BLYP predicts that the (110) surface of B2 VRu (space group Pm-3m) (16.8 Å film) (remark: doubtful: it includes the strain energy of another functional's geometry) has a surface energy σ of 1.5 J/m^2.

r²SCAN predicts that MgYIr4 (space group F-43m) has a density of electronic states g(E) within roughly 0.4 eV on either side of the Fermi level of 0.767 states/eV per atom.

HSE06 gives the point defect Cr_{Mg} in wurtzite MgTe (space group P63mc) (1 in 18) an a of 4.588 Å, a unit-cell edge length c of 7.392 Å, a doped-site bond distance d_avg, averaged over the 4 nearest neighbours of 2.765 Å and an atomic volume change ΔΩ/Ω0 of -0.260 %.

rev-vdW-DF2 gives the point defect Ta_{Nb} in cubic perovskite BaNbO3 (space group Pm-3m) (1 in 8) (remark: doubtful: it includes the strain energy of another functional's geometry) a substitutional energy of -0.2 eV.

PET-OMAD-S (machine-learned potential) predicts that BaGaSnSb3 (space group P21/m) (remark: doubtful: it relaxed to a cell whose proportions differ from the given one's by over 8%) has a cell volume per atom of 31 Å3/atom.

r²SCAN predicts that Mn5Si (space group P4/mmm) (remark: doubtful: it relaxed to a cell whose proportions differ from the given one's by over 8%) has a density of electronic states g(E) within roughly 0.2 eV on either side of the Fermi level of 0.682 states/eV per atom, a spin polarization near EF of -40.27 %, a second-order elastic constant C11 of 71.34 GPa, a second-order elastic constant C12 of 117.9 GPa, a second-order elastic constant C13 of 66.37 GPa and a second-order elastic constant C33 of 125.8 GPa.

r²SCAN gives the (110) surface of ScAg2Zn (space group P4mm) (4.7 Å film) a theoretical electronic band gap of 0.0 eV.

r²SCAN predicts that Nb2WCN2 (space group P-6m2) has a density of electronic states g(E) within roughly 0.4 eV on either side of the Fermi level of 0.228 states/eV per atom.